According to HSE, C on Si's site next to C on Si's site in 3C-SiC in F-43m (3C polytype, charge +1, spin 1/2, about Cs symmetry, nucleus: C with 1 C at 1.53 Å and 3 Si at 1.96 to 1.97 Å, 3.15 Å from the atom with the most spin, mean of 2 alike) has a principal ¹³C hyperfine value (smallest in size) of 3.82 MHz, a principal ¹³C hyperfine value (middle in size) of 4.05 MHz, a principal ¹³C hyperfine value (largest in size) of 12.4 MHz and a core-polarization part of the isotropic ¹³C hyperfine coupling of -2.78 MHz. At the HSE level, the Ge–O complex (Ge_{C}–O_{C}) in diamond (carbon) (charge +1, spin 1/2, about Cs symmetry, nucleus: C with 4 C at 1.53 to 1.55 Å, 2.32 Å from the atom with the most spin, mean of 2 alike) shows a principal ¹³C hyperfine value (smallest in size) of 36.2 MHz, a principal ¹³C hyperfine value (middle in size) of 36.5 MHz, a principal ¹³C hyperfine value (largest in size) of 51.8 MHz and a core-polarization part of the isotropic ¹³C hyperfine coupling of -4.40 MHz.